Calculated properties

With r2SCAN, we obtain for the asymmetric 61.9° grain boundary (1 -5 5)/(-7 -1 1) (Σ17) in bcc Ta (remark: not checked against measurements; may depend on the cell's size) a grain boundary energy of 1.36 J/m².